First-principles data

With r2SCAN+rVV10, we obtain for perovskite SrTiO3 with 6 Sr replaced by Ca and 6 Ti by Hf in a supercell of 8 formula units (space group P1, single quasi-random configuration, relaxed stress-free cell) (remark: not checked against measurements) a proportion of the valence band edge derived from oxygen states of 0.94, a proportion of the valence band edge derived from hafnium states of 0.05, a proportion of the conduction band edge derived from titanium states of 0.78, a proportion of the conduction band edge derived from hafnium states of 0.10 and a proportion of the conduction band edge derived from oxygen states of 0.10.
Calculations on (Ga_Mg)_1(Li_Mg)_1 in rock-salt MgO, 16-f.u. cell (lowest-energy configuration found, relaxed to zero stress, space group I4/mmm) with r2SCAN+rVV10 (remark: not checked against measurements) yield a proportion of the valence band edge derived from oxygen states of 0.98.
With r2SCAN+rVV10, we obtain for a perovskite SrZrO3 supercell of 8 formula units with 1 Zr replaced by Sr and 1 O removed (most stable configuration found, fully relaxed cell, P1 symmetry) (remark: not checked against measurements) a proportion of the valence band edge derived from oxygen states of 0.89, a proportion of the valence band edge derived from strontium states of 0.06, a proportion of the conduction band edge derived from strontium states of 0.49, a proportion of the conduction band edge derived from oxygen states of 0.28 and a proportion of the conduction band edge derived from zirconium states of 0.23.
Calculations on CaO in the rock-salt structure with Ba occupying 4 of the 16 Ca sites in the cell (space group P1, single quasi-random configuration, relaxed stress-free cell) with r2SCAN+rVV10 (remark: not checked against measurements) yield a proportion of the valence band edge derived from oxygen states of 0.84, a proportion of the valence band edge derived from barium states of 0.14, a proportion of the conduction band edge derived from calcium states of 0.67, a proportion of the conduction band edge derived from barium states of 0.27 and a proportion of the conduction band edge derived from oxygen states of 0.06.
Calculations on CaO in the rock-salt structure with Sr occupying 2 of the 16 Ca sites in the cell (one quasi-random cell, stress-free, space group Fmmm) with r2SCAN+rVV10 (remark: not checked against measurements) yield a proportion of the valence band edge derived from oxygen states of 0.97, a proportion of the conduction band edge derived from calcium states of 0.81 and a proportion of the conduction band edge derived from strontium states of 0.16.
Calculations on a perovskite SrZrO3 supercell of 8 formula units with 1 Zr replaced by Ca and 1 O removed (most stable configuration found, fully relaxed cell, P1 symmetry) with r2SCAN+rVV10 (remark: not checked against measurements) yield a proportion of the valence band edge derived from oxygen states of 0.93, a proportion of the conduction band edge derived from oxygen states of 0.31, a proportion of the conduction band edge derived from strontium states of 0.31, a proportion of the conduction band edge derived from zirconium states of 0.21 and a proportion of the conduction band edge derived from calcium states of 0.18.
With r2SCAN+rVV10, we obtain for a perovskite BaZrO3 supercell of 8 formula units with 1 Zr replaced by Ba and 1 O removed (most stable configuration found, fully relaxed cell, P1 symmetry) (remark: not checked against measurements) a proportion of the valence band edge derived from oxygen states of 0.87, a proportion of the valence band edge derived from barium states of 0.08, a proportion of the valence band edge derived from zirconium states of 0.05, a proportion of the conduction band edge derived from zirconium states of 0.90 and a proportion of the conduction band edge derived from barium states of 0.06.
Calculations on perovskite SrZrO3:Y,Ta (1 Y_Zr + 1 Ta_Zr per 8 f.u.) (lowest-energy configuration found, relaxed to zero stress, space group P-1) with r2SCAN+rVV10 (remark: not checked against measurements) yield a proportion of the valence band edge derived from oxygen states of 0.86, a proportion of the valence band edge derived from yttrium states of 0.10, a proportion of the conduction band edge derived from zirconium states of 0.49, a proportion of the conduction band edge derived from tantalum states of 0.39, a proportion of the conduction band edge derived from oxygen states of 0.07 and a proportion of the conduction band edge derived from strontium states of 0.05.
Calculations on perovskite SrHfO3 with 1 Bi for Sr and 1 Na for Sr in 8 formula units (lowest arrangement found, stress-free, space group P1) with r2SCAN+rVV10 (remark: not checked against measurements; functionals give different space groups) yield a proportion of the valence band edge derived from oxygen states of 0.85, a proportion of the valence band edge derived from bismuth states of 0.11, a proportion of the conduction band edge derived from hafnium states of 0.46, a proportion of the conduction band edge derived from bismuth states of 0.28, a proportion of the conduction band edge derived from oxygen states of 0.17 and a proportion of the conduction band edge derived from strontium states of 0.09.